| crystal | system | functional | ⁶⁹Ga quadrupolar coupling constant CQ [MHz] | N↑ − N↓ in the atom's Voronoi cell [electrons] |
|---|---|---|---|---|
| gallium nitride (GaN) | point defect Na_Ga, charge +1, spin 3/2, about C3v symmetry, nucleus: Ga with 4 N at 1.93 to 1.94 Å, 1.94 Å from the atom with the most spin, mean of 6 alike | r²SCAN on HSE06 geometries | 11.8 | -0.007 |